Simulation summary

We ran GGA-PBEsol on a (100)-oriented surface of platinum nickel germanide (PtNiGe2) [Pmn21, no. 31] (7.2 Å slab) and found that its mean distance to the nearest neighbour is 2.383 Å, its distance between the film's outermost nuclei is 5.625 Å and its shortest distance between two atoms is 2.305 Å.

We ran GGA-PBEsol on a (11-20)-oriented surface of Fe-Co-Pt compound FeCoPt [P3m1, no. 156] (5.3 Å slab) and found that its mean distance to the nearest neighbour is 2.379 Å, its distance between the film's outermost nuclei is 3.998 Å and its shortest distance between two atoms is 2.289 Å.

When fluorite-type CoSi2(111) (9.2 Å slab) is calculated with r2SCAN meta-GGA, the mean distance to the nearest neighbour is 2.285 Å, the distance between the film's outermost nuclei is 7.496 Å and the shortest distance between two atoms is 2.266 Å.

When a (110)-oriented surface of hafnium titanium nitride (HfTiN2) [P4/mmm, no. 123] (8.8 Å slab) is calculated with r2SCAN meta-GGA, the mean distance to the nearest neighbour is 2.095 Å, the distance between the film's outermost nuclei is 6.691 Å and the shortest distance between two atoms is 1.965 Å.